Calculated properties

When gaseous GaEt3 (name: triethylgallium (TEGa)) is calculated with G0W0@ωB97X-D3(BJ)//ωB97X-D3(BJ) (remark: not checked against measurements), the binding energy of occupied level 2 (counted from the highest, with levels of like energy grouped) is 12.3 eV, the binding energy of occupied level 3 (counted from the highest, with levels of like energy grouped) is 12.8 eV, the binding energy of occupied level 4 (counted from the highest, with levels of like energy grouped) is 14.4 eV, the binding energy of occupied level 5 (counted from the highest, with levels of like energy grouped) is 14.9 eV, the binding energy of occupied level 6 (counted from the highest, with levels of like energy grouped) is 19.8 eV and the binding energy of occupied level 7 (counted from the highest, with levels of like energy grouped) is 23.7 eV.
We ran G0W0@ωB97X-D3(BJ)//ωB97X-D3(BJ) on gaseous SnCl(NMe2) (name: chloro(dimethylamido)tin) (remark: not checked against measurements) and found that its binding energy of occupied level 2 (counted from the highest, with levels of like energy grouped) is 9.5 eV, its binding energy of occupied level 3 (counted from the highest, with levels of like energy grouped) is 11.2 eV, its binding energy of occupied level 4 (counted from the highest, with levels of like energy grouped) is 11.9 eV, its binding energy of occupied level 5 (counted from the highest, with levels of like energy grouped) is 13.3 eV, its binding energy of occupied level 6 (counted from the highest, with levels of like energy grouped) is 14.0 eV and its binding energy of occupied level 7 (counted from the highest, with levels of like energy grouped) is 14.4 eV.